| crystal | space group | case | functional | remark | result |
|---|---|---|---|---|---|
| Pt4Th3 | R-3 | - | hybrid DFT (HSE06) | - | density of states within about 0.4 eV of the Fermi energy 0.495 states/eV per atom |
| AuCu2Zn (100) | I-4m2 | 7.5 Å thick film | HSEsol | doubtful: it includes the strain energy of another functional's geometry | γ_surf 1.44 J m⁻² |